Simulation summary

* Ti2NbSn (space group P4/mmm): optB88-vdW density of states within about 0.4 eV of the Fermi energy 0.904 states/eV per atom
* Zn2SnSe4 (space group P-42m): HSEsol optical absorption threshold at 10 per micron 2.660 eV, R(589 nm) 23.20 %, real refractive index (589 nm) 2.847, 589 nm extinction coefficient 0.173, real refractive index (193 nm) 2.285, 193 nm extinction coefficient 1.778
* PuRhGa (space group P31m), neutral helium interstitial, relative to the pure elements, supercell of 27 atoms: DFT-PBEsol (remark: not the ground state) E_f 2.53 eV
* Ta3W2Mo (space group Cmmm), silver dopant on a molybdenum site, x_Ag = 25%: r2SCAN+SOC density of states within about 0.4 eV of the Fermi energy 0.644 states/eV per atom